compound; space group; case; method; remark; result
Ag2O6PV; C2/m, no. 12; -; RS-DDH; -; computed smallest direct gap 3.853 eV
AgCs3K2Sb2; R-3m, no. 166; -; MACE-MPA-0 (machine-learned potential); -; formation energy -0.42 eV/atom
As2AuSrZn; I-4m2, no. 119; -; HSE06 hybrid DFT; doubtful: it includes the strain energy of another functional's geometry; formation energy -0.56 eV/atom
GdKSe2; R-3m; on the lattice of GdTlSe2; r2SCAN meta-GGA; -; magnetic moment 1.75 μB/atom